Computed values

Q: What does HISS give for Cd8S2Te3Se3 (P1)?
A: The electron effective mass is 0.14 m₀.

Task: estimate the MACE-MPA-0 (machine-learned potential) result for Ca2NiPtGa (Imm2) (at 6 GPa).
Answer: cell volume per atom 19 Å3/atom

Q: What does optB86b-vdW give for LiTa3O8 (Cm, monoclinic)?
A: The calculated band gap E_g is 2.8 eV.

Task: estimate the DFT-PBEsol result for Ca3MgO4 (Cmmm, orthorhombic) (under uniaxial strain of +1.6% in the [001] direction) (remark: without LO-TO splitting).
Answer: maximum zone-center phonon frequency (no LO-TO splitting) 516 cm⁻¹

Q: What does DFT-PBEsol give for Ba2Zn2SiPb (P-6m2) (+1.5% shear strain between [1-100] and [11-20])?
A: The lowest optical phonon frequency at Γ (imaginary shown as negative) is 28.26 cm⁻¹.

Q: What does PET-OMAD-S (machine-learned potential) give for Ti2InSb3 (P-4m2, tetragonal) (remark: without LO-TO splitting)?
A: The maximum zone-center phonon frequency (no LO-TO splitting) is 251 cm⁻¹.

Q: What does HLE17 give for Ag2CdSnS2Se2 (Fmm2) (remark: doubtful)?
A: The directional harmonic mean hole mass ⟨1/m_h*⟩⁻¹ is 0.396 m₀.

Task: estimate the evGW@r2SCAN result for ordered In0.25Ga0.75P (P-43m, cubic) (keeping the InGa3As4 lattice).
Answer: calculated band gap E_g 1.4 eV

Q: What does DFT-r2SCAN give for HfFeGa5 (P4/mmm)?
A: The density of states N(E) averaged over approximately E_F ± 0.2 eV is 0.344 states/eV per atom.

Task: estimate the DFT (LDA) result for RhAuSn2 (P-3m1, trigonal).
Answer: density of states N(E) averaged over approximately E_F ± 0.2 eV 0.418 states/eV per atom

Q: What does DFT-PBEsol give for PbGeP2 (I-42d, tetragonal) (remark: without LO-TO splitting)?
A: The maximum zone-center phonon frequency (no LO-TO splitting) is 373 cm⁻¹.

Task: estimate the SevenNet-0 (machine-learned potential) result for BeCu2SnSe2S2 (C2, monoclinic).
Answer: cell volume per atom 20 Å3/atom